DFT results

1. α-cristobalite SiO₂(101) surface with 4.9 single silanol groups/nm², reaction Zr-O-H* + Ti(OMe)4 → Zr-O-Ti(OMe)3* + MeOH (next cycle's ligand exchange; following O-H* + ZrCl4 → O-ZrCl3* + HCl and then O-ZrCl3* + H2O → O-ZrCl2(OH)* + HCl and then O-ZrCl2(OH)* + H2O → O-ZrCl(OH)2* + HCl and then O-ZrCl(OH)2* + H2O → O-Zr(OH)3* + HCl; the grafted Zr is bonded to one O and one OH of the surface), A_cell = 1.63 nm²: transition-state theory on rev-vdW-DF2//r2SCAN+rVV10 (remark: r2SCAN+rVV10 missed its lab check on barriers; the products lie above the transition state) lg(k/s⁻¹) for passage over the barrier from the adsorbed state at 100 °C 4.0, lg(k/s⁻¹) for passage over the barrier from the adsorbed state at 200 °C 5.9, lg(k/s⁻¹) for passage over the barrier from the adsorbed state at 300 °C 7.2, lg(k/s⁻¹) for passage over the barrier from the adsorbed state at 400 °C 8.1